Compound; Case; Theory; Remark; Result
H interstitial in an amorphous In-Zn mixed oxide (In:Zn = 5:1 by moles of metal); mean over samples, E_F = E_CBM, vs. ½H2; HISS; "a learned potential made the glass; not checked against measurements"; "minimum formation energy among the sites for charge +1 -1.36 eV; defect formation energy at the lowest-energy site (q = -1, only the hydride counted for q = -1) 0.54 eV"
V_O in a-In-Ga-O (In:Ga = 1:1); realization no. 4 of the 180-atom cell, electron chemical potential at the CBM, atomic reference ½O2; HISS; "a learned potential made the glass; not checked against measurements"; minimum formation energy among the sites for charge 0 2.35 eV